DFT results

compound, symmetry, case, functional, result
Sn2Mo2S7Se, P3m1, +1.5% [11-20] uniaxial strain, PBE+D3(BJ), cell volume per atom 19.9 Å3/atom
intermetallic CuAl7, Pmmm, -, MACE-MPA-0 (machine-learned potential), formation enthalpy -0.02 eV per atom
CdCl2, R-3m, +1% biaxial strain in the (0001) plane, revPBE+D3(BJ), me* 0.37 m₀
calcium strontium titanium oxide (Ca2SrTi3O9), Amm2, -, PBE, me* 0.66 m₀